According to r2SCAN with HSE06 band edges, a C interstitial defect in wurtzite aluminium nitride in P63mc, hexagonal (in the growth that favours it most, with chemical potentials relative to the elements of 0 eV for C) (remark: a lower state may be missing; an unsure finite-size correction; not checked against measurements) has a formation energy with Fermi level at valence band top (charge +4) of 0.53 eV and a formation energy with Fermi level at valence band top (charge +3) of 1.99 eV.
At the B3LYP-D4/C-PCM level, the aqueous cleavage of the Si-O bond of Si(CH2SiH3)(OH)2-OSiH3 (a cluster model of a low-k film or a silane's monolayer) by water (3 further explicit waters, in pure water, associative path) (remark: this method missed its lab check) shows a Gibbs energy rise at 25 °C (between the two points that set ωB97M-V's barrier) of 107.8 kJ/mol.